wurtzite GaN, scandium–vacancy defect pair (Sc_Ga–V_N), charge +2, spin 1/2, about Cs symmetry, nucleus: Ga with 4 N at 1.92 to 1.98 Å, 6.35 Å from the atom with the most spin, mean of 2 alike by HSE => CQ(⁶⁹Ga) 13.4 MHz, nuclear quadrupole coupling asymmetry η 0.56, site spin magnetisation (Voronoi-cell integration) 0.003 electrons, atomic s spin population ρs (PAW sphere) 0.001 electrons, p-projected spin magnetization within the atom's PAW sphere 0.002 electrons, d-projected spin magnetization within the atom's PAW sphere 0.001 electrons
reactant complex of the gas-phase protolysis Al(CH3CH(CH3)O)(CH3)F + HF → Al(CH3CH(CH3)O)F2 + CH4, multiplicity: singlet by ωB97X-D3(BJ) => d(H–C) for the bond formed by the reaction 3.49 Å, bond order (Mayer) of the H–C bond formed on going from reactants to products 0.00
wurtzite AlN (P63mc), nickel-for-aluminum substitution, q = -1, spin state 2S = 2 by r²SCAN => off-center displacement of Ni 0.05 Å
HfZrO4 (Pc), gold-for-hafnium substitution, total spin moment of 1 μB in the 0 charge state and 0 μB in the -1 charge state by HSE (remark: such energies were too low in their lab check) => vertical optical emission energy, conduction band to defect, charge 0 before capture 2.97 eV, vertical absorption energy for exciting an electron from the defect at charge -1 to the conduction band 5.23 eV